Simulation summary

Formula, Space group, System, Theory, Result
tetragonal Sn₁₃C, I4̄m2, -, PET-OMat-S (machine-learned potential), Voigt–Reuss–Hill shear modulus 19.44 GPa; isotropic Young's modulus in the Voigt–Reuss–Hill (VRH) scheme 50.11 GPa; C11 66.14 GPa; C12 21.93 GPa; C13 30.85 GPa; C33 55.74 GPa
trigonal MgHgCdSe₃, P3m1, -, PET-OMAD-S (machine-learned potential), Voigt–Reuss–Hill shear modulus 13.26 GPa; isotropic Young's modulus in the Voigt–Reuss–Hill (VRH) scheme 36.45 GPa; C11 68.32 GPa; C12 43.63 GPa; C13 34.84 GPa; C33 73.79 GPa
monoclinic LuTaS₄, P2/m, -, r2SCAN+D3(BJ), Voigt–Reuss–Hill shear modulus 27.16 GPa; isotropic Young's modulus in the Voigt–Reuss–Hill (VRH) scheme 65.69 GPa; polycrystalline Poisson's ratio ν (Hill average) 0.209
L12 Fe3Ga, Pm-3m, -, SevenNet-0 (machine-learned potential), Voigt–Reuss–Hill shear modulus 58.90 GPa; isotropic Young's modulus in the Voigt–Reuss–Hill (VRH) scheme 159.5 GPa; C11 222.7 GPa; C12 161.9 GPa; C44 91.54 GPa; polycrystalline Poisson's ratio ν (Hill average) 0.354
monoclinic Pb₂LaBiO₆, C2/m, -, DFT-r2SCAN, Voigt–Reuss–Hill shear modulus 40.11 GPa; isotropic Young's modulus in the Voigt–Reuss–Hill (VRH) scheme 104.0 GPa; polycrystalline Poisson's ratio ν (Hill average) 0.296; polycrystalline P-wave velocity 4.006 km s⁻¹
rhombohedral Ga₃AlBN₅, R3m, -, PET-OMAD-S (machine-learned potential), Voigt–Reuss–Hill shear modulus 80.76 GPa; isotropic Young's modulus in the Voigt–Reuss–Hill (VRH) scheme 214.1 GPa; C11 296.0 GPa; C12 196.9 GPa; C13 97.84 GPa; C33 468.7 GPa
rhombohedral EuNiCu₂, R3m, -, PET-OMat-S (machine-learned potential), Voigt–Reuss–Hill shear modulus 29.75 GPa; isotropic Young's modulus in the Voigt–Reuss–Hill (VRH) scheme 77.24 GPa; C11 145.8 GPa; C12 57.23 GPa; C13 24.08 GPa; C33 94.97 GPa
rhombohedral Ta₆V₆PdPt₃, R3, -, MACE-MPA-0 (machine-learned potential), Voigt–Reuss–Hill shear modulus 92.74 GPa; isotropic Young's modulus in the Voigt–Reuss–Hill (VRH) scheme 245.3 GPa; C11 352.7 GPa; C12 164.8 GPa; C13 175.0 GPa; C33 337.6 GPa
rhombohedral ScInTe₂, R3̄m, -, MACE-MPA-0 (machine-learned potential), Voigt–Reuss–Hill shear modulus 19.23 GPa; isotropic Young's modulus in the Voigt–Reuss–Hill (VRH) scheme 46.84 GPa; C11 54.38 GPa; C12 8.65 GPa; C13 17.25 GPa; C33 54.90 GPa
rhombohedral Hg₃Zn₄S₅Se₂, R3m, -, MACE-MPA-0 (machine-learned potential), Voigt–Reuss–Hill shear modulus 18.49 GPa; isotropic Young's modulus in the Voigt–Reuss–Hill (VRH) scheme 49.71 GPa; C11 74.88 GPa; C12 38.77 GPa; C13 36.93 GPa; C33 108.9 GPa
monoclinic Al₂SeS, P2₁/m, lattice fixed to that of Ga₂SeS, PET-OMAD-S+D3(BJ) (machine-learned potential), Voigt–Reuss–Hill shear modulus 20.25 GPa; isotropic Young's modulus in the Voigt–Reuss–Hill (VRH) scheme 52.83 GPa; polycrystalline Poisson's ratio ν (Hill average) 0.304
orthorhombic FeCo₂PtNi₄, Pmmm, -, PET-OMat-S (machine-learned potential), Voigt–Reuss–Hill shear modulus 90.55 GPa; isotropic Young's modulus in the Voigt–Reuss–Hill (VRH) scheme 234.4 GPa; polycrystalline Poisson's ratio ν (Hill average) 0.294; polycrystalline P-wave velocity 5.359 km s⁻¹; aggregate shear-wave velocity V_S 2.895 km s⁻¹; elastic Debye temperature θ_D 425.0 K
tetragonal TaNbPd₃, P4mm, -, PET-OMat-S (machine-learned potential), Voigt–Reuss–Hill shear modulus 38.98 GPa; isotropic Young's modulus in the Voigt–Reuss–Hill (VRH) scheme 109.4 GPa; C11 219.7 GPa; C12 217.9 GPa; C13 131.7 GPa; C33 294.1 GPa
monoclinic Cu₂HgSiSeS₂Te, Cm, -, DFT-PBEsol, Voigt–Reuss–Hill shear modulus 24.59 GPa; isotropic Young's modulus in the Voigt–Reuss–Hill (VRH) scheme 65.92 GPa; polycrystalline Poisson's ratio ν (Hill average) 0.341; polycrystalline P-wave velocity 4.109 km s⁻¹; aggregate shear-wave velocity V_S 2.021 km s⁻¹
Cr2InC, P63/mmc, -, PET-OMat-S (machine-learned potential), Voigt–Reuss–Hill shear modulus 70.16 GPa; isotropic Young's modulus in the Voigt–Reuss–Hill (VRH) scheme 174.2 GPa; C11 195.7 GPa; C12 51.02 GPa; C13 78.05 GPa; C33 208.5 GPa
trigonal Fr₃HCl₂, P3̄m1, -, DFT-r2SCAN, Voigt–Reuss–Hill shear modulus 5.50 GPa; isotropic Young's modulus in the Voigt–Reuss–Hill (VRH) scheme 14.19 GPa; C11 17.31 GPa; C12 6.52 GPa; C13 9.34 GPa
hexagonal Zr₄ZnSnC₂, P6̄m2, -, PET-OMat-S (machine-learned potential), Voigt–Reuss–Hill shear modulus 61.88 GPa; isotropic Young's modulus in the Voigt–Reuss–Hill (VRH) scheme 156.3 GPa; C11 223.4 GPa; C12 75.15 GPa; C13 61.08 GPa; C33 161.3 GPa
rhombohedral Sc₃In₃SnSe₈, R3̄m, -, MACE-MPA-0 (machine-learned potential), Voigt–Reuss–Hill shear modulus 18.83 GPa; isotropic Young's modulus in the Voigt–Reuss–Hill (VRH) scheme 47.12 GPa; C11 68.38 GPa; C12 16.04 GPa; C13 18.08 GPa; C33 46.80 GPa
monoclinic Ta₂Pd₃Au₄, C2/m, -, PET-MAD-S 1.6 (machine-learned potential), Voigt–Reuss–Hill shear modulus 50.16 GPa; isotropic Young's modulus in the Voigt–Reuss–Hill (VRH) scheme 137.5 GPa; polycrystalline Poisson's ratio ν (Hill average) 0.371; polycrystalline P-wave velocity 3.832 km s⁻¹; aggregate shear-wave velocity V_S 1.737 km s⁻¹; elastic Debye temperature θ_D 229.9 K
orthorhombic Zr₂NiSi₂, Immm, -, PET-OMat-S (machine-learned potential), Voigt–Reuss–Hill shear modulus 98.66 GPa; isotropic Young's modulus in the Voigt–Reuss–Hill (VRH) scheme 239.4 GPa; polycrystalline Poisson's ratio ν (Hill average) 0.213; polycrystalline P-wave velocity 6.649 km s⁻¹; aggregate shear-wave velocity V_S 4.014 km s⁻¹; elastic Debye temperature θ_D 523.0 K
cubic Fe₈Co₄SnGe₃, P4̄3m, -, SevenNet-l3i5 (machine-learned potential), Voigt–Reuss–Hill shear modulus 29.45 GPa; isotropic Young's modulus in the Voigt–Reuss–Hill (VRH) scheme 82.12 GPa; C11 133.1 GPa; C12 127.8 GPa; C44 85.84 GPa; polycrystalline Poisson's ratio ν (Hill average) 0.394
Au2In, Pnma, -, PET-OMat-S (machine-learned potential), Voigt–Reuss–Hill shear modulus 14.16 GPa; isotropic Young's modulus in the Voigt–Reuss–Hill (VRH) scheme 39.74 GPa; polycrystalline Poisson's ratio ν (Hill average) 0.403; polycrystalline P-wave velocity 2.483 km s⁻¹; aggregate shear-wave velocity V_S 1.002 km s⁻¹; elastic Debye temperature θ_D 124.5 K
Mg4Li3Ge, R-3m, -, PET-MAD-S 1.6 (machine-learned potential), Voigt–Reuss–Hill shear modulus 10.66 GPa; isotropic Young's modulus in the Voigt–Reuss–Hill (VRH) scheme 28.89 GPa; C11 61.60 GPa; C12 21.90 GPa; C13 15.55 GPa; C33 69.06 GPa
VCr2B4, Immm, -, MACE-MPA-0 (machine-learned potential), Voigt–Reuss–Hill shear modulus 221.9 GPa; isotropic Young's modulus in the Voigt–Reuss–Hill (VRH) scheme 539.4 GPa; polycrystalline Poisson's ratio ν (Hill average) 0.215; polycrystalline P-wave velocity 10.29 km s⁻¹; aggregate shear-wave velocity V_S 6.195 km s⁻¹; elastic Debye temperature θ_D 1014 K